Computed values

Formula & Symmetry & Case & Theory & Remark & Result \\
\hline
V2MoCr & P4/mmm, No. 123 & neutral antisite vanadium on the Mo sublattice, pure-element reservoirs, 32-atom supercell & r2SCAN+rVV10 & - & defect formation enthalpy ΔH_f 0.13 eV \\
Fe2PtPdNi2 & P4/mmm, No. 123 & (110) face, 11.1 Å thick film & r2SCAN+rVV10 & doubtful & spin polarisation near the Fermi level -74.55 % \\
MgBiO3 & R-3 & (11-20) surface, 5.6 Å film & DFT-PBEsol & - & conduction band minimum below the vacuum level 5.10 eV \\
Ti2CoNi3Al10 & Amm2 & - & DFT-PBEsol & - & V/N 13.6 Å^3/atom \\
Ti3PN & Cmcm, No. 63 & (110) face, 12.1 Å thick film & DFT (r2SCAN) & - & calculated band gap 0.00 eV \\
Sc2SbS & R3m, No. 160 & (11-20) face, 7.4 Å thick film & DFT-PBEsol & - & surface formation energy 1.11 J/m2 \\
Ir2Rh & P-3m1, No. 164 & (0001) face, 13.2 Å thick film & DFT (r2SCAN) & - & DOS near E_F (about ±0.2 eV) 1.214 states/eV per atom \\
LaYNi4Ga2 & P-6m2, No. 187 & Zn at the Ni position (Zn_Ni) (next to 3 Ga, 1 La, 3 Ni and 3 Y), sublattice concentration 1/16 & DFT (r2SCAN) & - & unit-cell edge length a 4.153 Å; unit cell dimension c 9.326 Å; relative variation of the volume per atom 0.922 % \\
CuAlSTe & I212121, No. 24 & N at the S position (N_S), sublattice concentration 1/8 & DFT (r2SCAN) & - & unit-cell edge length a 5.620 Å; unit cell dimension b 5.718 Å; unit cell dimension c 11.06 Å; ⟨d_NN⟩ (dopant site, 4-fold coordination) 1.878 Å; relative variation of the volume per atom -1.730 % \\
Zr4SnS8 & R-3m, No. 166 & - & optB88-vdW & - & DOS near E_F (about ±0.4 eV) 0.412 states/eV per atom \\
Mn2CoSn & F-43m, No. 216 & (110) face, 6.3 Å thick film & DFT (r2SCAN) & - & total magnetic moment per atom 2.16 μB/atom \\
Ba3MoWO9 & R3c, No. 161 & - & DFT-PBEsol & - & V/N 14.5 Å^3/atom \\